First-principles data

V4SnC2Se (P-6m2), B_{C} center, 1 out of 8; vdW-DF-C09 (remark: doubtful: it includes the strain energy of another functional's geometry); substitution energy E_sub: 0.33 eV
MoReS3Se (P2/m), sheet, 1 layer; r2SCAN; near-Fermi-level density of states (DOS, window half-width ≈ 0.2 eV): 0.501 states/eV per atom